DFT results

Task: estimate the r²SCAN on r²SCAN+rVV10 geometries result for a Mo atom (bonded to 2 O and 2 Cl, and to O and Mo of the surface) of intact adsorbed MoO2Cl2 on Mo(110), with half a layer of O in threefold hollows (2×1) (coverage 0.89 per nm²) (remark: partly dissociated, with a bond stretched by over 18%).
Answer: Bader effective charge of molybdenum in the ground state 2.08 e, final-state Bader charge of Mo, including the core-hole charge 1.66 e and gain in QTAIM electron population of the adsorbate due to the core hole (exaggerates the charge transfer) 1.17